Simulation summary

At the DFT (PBEsol) level, a 6-atom Fe cluster on α-cristobalite SiO2(101) with 4.9 single silanols per nm² (lowest form found, unreacted with the surface) (remark: the same calculation in r2SCAN+rVV10 missed its lab check; may include a change of the surface itself; rests on an intact structure that is metastable against reacting with the surface) shows a per-atom dissociation energy of the supported cluster into isolated adatoms of 2.49 eV, a dissociation energy for loss of one atom as an isolated adatom of 3.36 eV, a ΔE per atom relative to bulk metal of 2.40 eV, an average binding energy per atom of the supported cluster, free-atom reference (positive = bound) of 3.25 eV, an E_frag (4 + 2 atoms, fragments adsorbed) of 3.95 eV and an E_frag (3 + 3 atoms, fragments adsorbed) of 4.95 eV. According to DFT (PBEsol), a 2-atom Ta cluster on β-Si₃N₄(101̄0) with 4.5 NH₂ and 4.5 NH per nm² (lowest total energy among the structures sampled, no cluster-surface reaction) (remark: the same calculation in r2SCAN+rVV10 missed its lab check; may include a change of the surface itself; rests on an intact structure that is metastable against reacting with the surface) has a per-atom dissociation energy of the supported cluster into isolated adatoms of 2.08 eV, a dissociation energy for loss of one atom as an isolated adatom of 4.16 eV, a ΔE per atom relative to bulk metal of 4.82 eV and an average binding energy per atom of the supported cluster, free-atom reference (positive = bound) of 4.11 eV. According to r2SCAN+rVV10, a cluster of 2 molybdenum atoms on the (100) face of silicon (2×1 reconstruction), with one OH and one H coadsorbed on every dimer and all OH lined up on one side of the row (lowest-energy isomer located, incl. any surface reaction) (remark: this method missed its lab check; may include a change of the surface itself; an atom lies within the surface; the lowest form lies wholly beneath the top layer; it reacts with the surface, and a lower structure may well be missing) has a per-atom dissociation energy of the supported cluster into isolated adatoms of 0.19 eV, a ΔE per atom relative to bulk metal of 2.17 eV and an average binding energy per atom of the supported cluster, free-atom reference (positive = bound) of 3.82 eV. At the r2SCAN+rVV10 level, a 4-atom Nb cluster on bare TiC(100) (lowest form found, unreacted with the surface) (remark: this method missed its lab check) shows a per-atom dissociation energy of the supported cluster into isolated adatoms of 1.01 eV, a ΔE per atom relative to bulk metal of 1.21 eV, an average binding energy per atom of the supported cluster, free-atom reference (positive = bound) of 5.55 eV and an E_frag (2 + 2 atoms, fragments adsorbed) of 2.52 eV. According to r2SCAN+rVV10, a cluster of 5 Mn atoms on the bare MgO(100) surface (lowest total energy among the structures sampled, no cluster-surface reaction) (remark: this method missed its lab check) has a per-atom dissociation energy of the supported cluster into isolated adatoms of 0.87 eV, a dissociation energy for loss of one atom as an isolated adatom of 1.48 eV, an average binding energy per atom of the supported cluster, free-atom reference (positive = bound) of 1.85 eV and an E_frag (3 + 2 atoms, fragments adsorbed) of 2.13 eV. According to rev-vdW-DF2, a supported 3-atom Mg cluster on hydroxylated m-HfO₂(1̄11) bearing 2.3 terminal and 2.3 bridging OH groups per square nanometre (lowest total energy among the structures sampled, no cluster-surface reaction) (remark: the same calculation in r2SCAN+rVV10 missed its lab check) has a per-atom dissociation energy of the supported cluster into isolated adatoms of 0.21 eV, a ΔE per atom relative to bulk metal of 0.59 eV and an average binding energy per atom of the supported cluster, free-atom reference (positive = bound) of 0.78 eV. At the HSE06+D3(BJ)//r2SCAN+rVV10 level, an adsorbed indium cluster of 2 atoms on single-layer MoSe₂ (lowest total energy among the structures sampled, no cluster-surface reaction) (remark: the same calculation in r2SCAN+rVV10 missed its lab check) shows a per-atom dissociation energy of the supported cluster into isolated adatoms of 0.03 eV, a dissociation energy for loss of one atom as an isolated adatom of 0.06 eV and an average binding energy per atom of the supported cluster, free-atom reference (positive = bound) of 1.55 eV. At the DFT (PBEsol) level, an adsorbed titanium cluster of 2 atoms on single-layer MoTe₂ (lowest total energy among the structures sampled, no cluster-surface reaction) (remark: the same calculation in r2SCAN+rVV10 missed its lab check; its magnetic state differs between methods) shows a per-atom dissociation energy of the supported cluster into isolated adatoms of 0.56 eV, a dissociation energy for loss of one atom as an isolated adatom of 1.13 eV, a ΔE per atom relative to bulk metal of 2.88 eV and an average binding energy per atom of the supported cluster, free-atom reference (positive = bound) of 2.94 eV. At the DFT (PBEsol) level, a supported Mn_5 cluster on 1L HfS₂ (1T polytype) (lowest total energy among the structures sampled, no cluster-surface reaction) (remark: the same calculation in r2SCAN+rVV10 missed its lab check) shows a per-atom dissociation energy of the supported cluster into isolated adatoms of -0.32 eV, a dissociation energy for loss of one atom as an isolated adatom of 0.03 eV, an average binding energy per atom of the supported cluster, free-atom reference (positive = bound) of 3.08 eV and an E_frag (3 + 2 atoms, fragments adsorbed) of -0.10 eV. At the DFT (PBEsol) level, Nb_5 cluster on the clean Ta-terminated θ-TaN(0001) surface (lowest total energy among the structures sampled, no cluster-surface reaction) (remark: the same calculation in r2SCAN+rVV10 missed its lab check) shows a per-atom dissociation energy of the supported cluster into isolated adatoms of 0.71 eV, a dissociation energy for loss of one atom as an isolated adatom of 0.77 eV, a ΔE per atom relative to bulk metal of 0.39 eV and an E_frag (3 + 2 atoms, fragments adsorbed) of 0.60 eV. According to RPBE, a 4-atom Mg cluster on TiN(111) capped by 1 ML O occupying the N sites of the following layer (lowest total energy among the structures sampled, no cluster-surface reaction) (remark: the same calculation in r2SCAN+rVV10 missed its lab check; an idealized termination) has a per-atom dissociation energy of the supported cluster into isolated adatoms of -0.35 eV, a dissociation energy for loss of one atom as an isolated adatom of -0.76 eV, a ΔE per atom relative to bulk metal of -0.36 eV, an average binding energy per atom of the supported cluster, free-atom reference (positive = bound) of 1.69 eV and an E_frag (2 + 2 atoms, fragments adsorbed) of -0.50 eV. According to DFT (PBEsol), a 2-atom Mg cluster on bare WC(0001), ending in W (lowest form found, unreacted with the surface) (remark: the same calculation in r2SCAN+rVV10 missed its lab check) has a per-atom dissociation energy of the supported cluster into isolated adatoms of 0.13 eV, a dissociation energy for loss of one atom as an isolated adatom of 0.26 eV, a ΔE per atom relative to bulk metal of -0.23 eV and an average binding energy per atom of the supported cluster, free-atom reference (positive = bound) of 1.95 eV.